Simulation summary

| formula | space group | case | method | result |
|---|---|---|---|---|
| ZnCo3S4 | P-4m2 | - | r²SCAN | free path beyond which half of the heat is carried at 300 K by the Boltzmann equation in r2SCAN 379.6 nm; share of the heat-carrying phonons' scattering that is by four-phonon collisions at 300 K by the Boltzmann equation in r2SCAN 18.1 % |
| TmCoH3 | Cmcm | - | r²SCAN | free path beyond which half of the heat is carried at 300 K by the Boltzmann equation in r2SCAN 105.7 nm; share of the heat-carrying phonons' scattering that is by four-phonon collisions at 300 K by the Boltzmann equation in r2SCAN 4.0 % |
| ZrWRe2N6 | R3 | - | r²SCAN | free path beyond which half of the heat is carried at 300 K by the Boltzmann equation in r2SCAN 10.5 nm; share of the heat-carrying phonons' scattering that is by four-phonon collisions at 300 K by the Boltzmann equation in r2SCAN 5.7 % |
| Mn2Ga2S5 | P-3m1 | - | r²SCAN+rVV10 | free path beyond which half of the heat is carried at 300 K by the Boltzmann equation in r2SCAN 32.6 nm; share of the heat-carrying phonons' scattering that is by four-phonon collisions at 300 K by the Boltzmann equation in r2SCAN 10.7 % |
| GdAlO3 perovskite | Pnma | - | r²SCAN | free path beyond which half of the heat is carried at 300 K by the Boltzmann equation in r2SCAN 82.9 nm; share of the heat-carrying phonons' scattering that is by four-phonon collisions at 300 K by the Boltzmann equation in r2SCAN 4.7 %; ratio of the lattice thermal conductivity to the linear expansion at 300 K in r2SCAN 1.46 MW/m |
| Ba2Si3O8 | P21 | - | r²SCAN | free path beyond which half of the heat is carried at 300 K by the Boltzmann equation in r2SCAN 13.9 nm; share of the heat-carrying phonons' scattering that is by four-phonon collisions at 300 K by the Boltzmann equation in r2SCAN 15.0 % |
| Ba2AuP | Cmcm | - | r²SCAN+rVV10 | free path beyond which half of the heat is carried at 300 K by the Boltzmann equation in r2SCAN 17.2 nm; share of the heat-carrying phonons' scattering that is by four-phonon collisions at 300 K by the Boltzmann equation in r2SCAN 14.5 % |
| KInSb3P | Pnma | - | r²SCAN | free path beyond which half of the heat is carried at 300 K by the Boltzmann equation in r2SCAN 13.4 nm; share of the heat-carrying phonons' scattering that is by four-phonon collisions at 300 K by the Boltzmann equation in r2SCAN 12.1 % |
| SrZnGaSi5As2 | P3m1 | - | r²SCAN | free path beyond which half of the heat is carried at 300 K by the Boltzmann equation in r2SCAN 24.2 nm; share of the heat-carrying phonons' scattering that is by four-phonon collisions at 300 K by the Boltzmann equation in r2SCAN 13.5 % |
| AgAuAs2Te2 | P21 | - | r²SCAN+rVV10 | free path beyond which half of the heat is carried at 300 K by the Boltzmann equation in r2SCAN 19.7 nm; share of the heat-carrying phonons' scattering that is by four-phonon collisions at 300 K by the Boltzmann equation in r2SCAN 31.1 % |
| MnGe7O16 | Cmmm | temperature: 300 | r²SCAN | free path beyond which half of the heat is carried at 300 K by the Boltzmann equation in r2SCAN 88.8 nm |
| Zn5Ga12O2N14 | Pm | - | r²SCAN | free path beyond which half of the heat is carried at 300 K by the Boltzmann equation in r2SCAN 144.1 nm; share of the heat-carrying phonons' scattering that is by four-phonon collisions at 300 K by the Boltzmann equation in r2SCAN 6.8 % |
| MoSi2 | Cccm | - | r²SCAN | free path beyond which half of the heat is carried at 300 K by the Boltzmann equation in r2SCAN 45.3 nm; share of the heat-carrying phonons' scattering that is by four-phonon collisions at 300 K by the Boltzmann equation in r2SCAN 3.7 %; rise in the lattice thermal conductivity in r2SCAN at 300 K with one isotope of each element 15.8 % |
| In16O17 | Amm2 | - | r²SCAN | free path beyond which half of the heat is carried at 300 K by the Boltzmann equation in r2SCAN 58.7 nm; mean lattice thermal conductivity with one isotope of each element at 300 K by the Boltzmann equation in r2SCAN 13.23 W/(m K); share of the heat-carrying phonons' scattering that is by four-phonon collisions at 300 K by the Boltzmann equation in r2SCAN 5.8 % |
| Pd3Pt5Se8 | Pmmm | - | r²SCAN | free path beyond which half of the heat is carried at 300 K by the Boltzmann equation in r2SCAN 92.5 nm; share of the heat-carrying phonons' scattering that is by four-phonon collisions at 300 K by the Boltzmann equation in r2SCAN 8.9 %; share of the lattice thermal conductivity in r2SCAN at 300 K that is left in grains of 50 nm 39 % |
| Y6IrO12 | R-3 | - | r²SCAN | free path beyond which half of the heat is carried at 300 K by the Boltzmann equation in r2SCAN 45.7 nm; share of the heat-carrying phonons' scattering that is by four-phonon collisions at 300 K by the Boltzmann equation in r2SCAN 6.8 % |
| Re2SeS3 | P-1 | - | r²SCAN+rVV10 | free path beyond which half of the heat is carried at 300 K by the Boltzmann equation in r2SCAN 210.4 nm; mean lattice thermal conductivity with one isotope of each element at 300 K by the Boltzmann equation in r2SCAN 36.25 W/(m K); share of the heat-carrying phonons' scattering that is by four-phonon collisions at 300 K by the Boltzmann equation in r2SCAN 2.0 % |